When W_Ta⁰ in TaWS₄ in P6̄m2 (24-atom cell, from the pure elements) is calculated with rVV10 (remark: doubtful: it includes the strain energy of another functional's geometry), the formation energy is 0.51 eV.

When Ga substituting for Sn in SnGe in P63mc (1 in 18) is calculated with PBEsol, the lattice constant a is 4.280 Å, the lattice constant c is 7.090 Å, the mean distance from the doped site to its 4 nearest neighbours is 2.477 Å and the change in volume per atom is -1.338 %.

We ran PBE+D3(BJ) on a two-dimensional crystal of YInCl₂ in R3m (3 layers) and found that its cleavage energy is 0.26 J/m².

We ran PBE on Bi_Se (next to 4 Cd) in ZnCd₂Se₂Te in P3m1 (12.5% Bi) (remark: doubtful: the moment doesn't fit the electron count, so bands are partly filled on this k-mesh) and found that its computed gap between filled and empty levels is 0.000 eV.